Simulation summary

AlCu (P21/m), (010) surface, 10.0 Å film; DFT (r2SCAN); N(E) within ~0.2 eV of E_F: 0.372 states/eV per atom
YNi4ZnSn2 (R-3m), (11-20) surface, 8.4 Å film; DFT-PBEsol; N(E) within ~0.2 eV of E_F: 0.693 states/eV per atom